Computed values

We ran LDA on r2SCAN+rVV10 geometries on an orthorhombic (Pca2_1) Hf0.5Zr0.5O2(001) ferroelectric capacitor with Hf-terminated HfN(111) electrodes at zero bias (8 cation planes thick, ordered alloy, rock-salt HfN strained to fit the film, abrupt single-domain model, polarization counted from cubic fluorite, polarized from bottom to top, with one O moved from the film's outermost layer into the electrode at the top interface, one per 79 Å², neutral cell) (remark: the same calculation in r2SCAN+rVV10 missed its lab check; the electrode is strained by up to 5.3%; the film became distorted at an interface) and found that its energy to move that O into the electrode is 6.43 eV.